First-principles data

Calculations on a (100)-oriented tetragonal PdCuIn4 surface (I422) (9.9 Å thick) with HSE (remark: doubtful) yield a WF of 3.73 eV.